DFT results

compound & symmetry & functional & remark & result \\
\hline
beta-TaON & P21/c & r2SCAN & - & highest phonon frequency 863 cm-1; mean phonon frequency 419 cm-1; Debye temperature of the mean phonon frequency 803 K; widest phonon gap 0 cm-1; zero point energy 77.8 meV/atom; isochoric specific heat at 298 K 0.250 J/(g K) \\
RhPS4 & P-1 & r²SCAN+rVV10 & - & highest phonon frequency 655 cm-1; highest longitudinal phonon frequency at gamma 655 cm-1; mean phonon frequency 275 cm-1; Debye temperature of the mean phonon frequency 527 K; widest phonon gap 80 cm-1; zero point energy 51.1 meV/atom \\
Ca2TiO4 & Fddd & r2SCAN & - & highest phonon frequency 821 cm-1; highest longitudinal phonon frequency at gamma 821 cm-1; mean phonon frequency 347 cm-1; Debye temperature of the mean phonon frequency 666 K; widest phonon gap 195 cm-1; zero point energy 64.6 meV/atom \\
ordered Ge$_{0.3125}$Si$_{0.6875}$ & Cm, No. 8 & r2SCAN & - & highest phonon frequency 501 cm-1; mean phonon frequency 291 cm-1; Debye temperature of the mean phonon frequency 558 K; widest phonon gap 0 cm-1; zero point energy 54.1 meV/atom; isochoric specific heat at 298 K 0.494 J/(g K) \\
HfTeSe & C2/m & r²SCAN+rVV10 & may be too low, without LO-TO splitting & highest phonon frequency 213 cm-1 \\
Mo$_2$ZnO$_7$ & P2$_1$, No. 4 & r2SCAN & - & highest phonon frequency 996 cm-1; highest longitudinal phonon frequency at gamma 996 cm-1; mean phonon frequency 382 cm-1; Debye temperature of the mean phonon frequency 734 K; widest phonon gap 327 cm-1; zero point energy 71.1 meV/atom \\
Ba$_2$SrB$_2$O$_6$ & C2/m, No. 12 & r2SCAN & - & highest phonon frequency 1328 cm-1; highest longitudinal phonon frequency at gamma 1328 cm-1; mean phonon frequency 428 cm-1; Debye temperature of the mean phonon frequency 821 K; widest phonon gap 260 cm-1; zero point energy 79.6 meV/atom \\
BaAlIrO6 & P312 & r2SCAN & may be too low, without LO-TO splitting & highest phonon frequency 754 cm-1 \\
NaCs$_2$AsO$_4$ & P2$_1$/m, No. 11 & r2SCAN & - & highest phonon frequency 837 cm-1; highest longitudinal phonon frequency at gamma 836 cm-1; mean phonon frequency 280 cm-1; Debye temperature of the mean phonon frequency 536 K; widest phonon gap 346 cm-1; zero point energy 52.0 meV/atom \\
Cs3Y2Br9 & R-3c & r²SCAN+rVV10 & - & highest phonon frequency 245 cm-1; highest longitudinal phonon frequency at gamma 245 cm-1; mean phonon frequency 91 cm-1; Debye temperature of the mean phonon frequency 175 K; widest phonon gap 19 cm-1; zero point energy 17.0 meV/atom \\
half-Heusler BiPtCe & - & r²SCAN+rVV10 & may be too low, without LO-TO splitting & highest phonon frequency 152 cm-1 \\
Mg2Si2As3P & C2 & r2SCAN & - & highest phonon frequency 475 cm-1; highest longitudinal phonon frequency at gamma 475 cm-1; mean phonon frequency 245 cm-1; Debye temperature of the mean phonon frequency 470 K; widest phonon gap 27 cm-1; zero point energy 45.6 meV/atom \\